Computed values

SnPbSeTe (Pmc21) by TM (remark: doubtful: it includes the strain energy of another functional's geometry) -> ΔHf -0.40 eV per atom
As1 Li1 O4 Zn1 (No. 82) by r2SCAN+rVV10 (remark: doubtful: it includes the strain energy of another functional's geometry) -> ΔHf -1.79 eV per atom
HfAuCuIn (F-43m) by TPSS (remark: doubtful: it includes the strain energy of another functional's geometry) -> ΔHf -0.28 eV per atom
Mo1 Si1 Ta1 (No. 46) by HSE06 hybrid DFT (remark: doubtful: it includes the strain energy of another functional's geometry) -> ΔHf -0.51 eV per atom
Hg3 Mg1 S1 Se3 (No. 6) by r2SCAN meta-GGA -> ΔHf -0.56 eV per atom
Ca2 La1 Nb1 O6 (No. 12) by WC -> ΔHf -3.08 eV per atom
ordered TiIn0.5Ga0.5 (No. 123) by r2SCAN-L -> ΔHf -0.33 eV per atom
ordered Sn0.5Ge0.25Si0.25 (No. 115) by DFT-LDA -> ΔHf 0.10 eV per atom